First-principles data

Ge1 Si3 W2 in Amm2 | PET-OMAD-S (machine-learned potential) | E_form: -0.32 eV/atom
barium lead hafnium oxide Ba3PbHf2O9 in P4/mmm | MACE-MPA-0 (machine-learned potential) | E_form: -2.96 eV/atom